First-principles data

Formula, Case, Functional, Remark, Electron affinity [eV]
InScSTe2, "ultrathin sheet, two layers, parallel, S over Te", HSEsol, doubtful, 4.7